Simulation summary

Mo(110) (clean surface), surface Mo atom (bonded to H and 10 Mo; level with the adsorbate-free surface's top heavy atom; one of 3 alike) beside reacted trisilylamine (split into H7NSi3 (on Mo) and 2 × H (on Mo)), at a coverage of 0.89/nm² | r2SCAN ΔSCF on r2SCAN+rVV10 geometries (remark: its lab check passed, but had no case like this; other products may be lower) | Mo 3d5/2 BE (vs. E_F, one-point calibration to experiment) 227.73 eV | E_B(Mo 3d5/2) − E_B(substrate Mo 3d5/2) -0.16 eV | initial-state term of ΔE_B(Mo 3d5/2) relative to the substrate line -0.04 eV | final-state term of ΔE_B(Mo 3d5/2) relative to the substrate peak -0.12 eV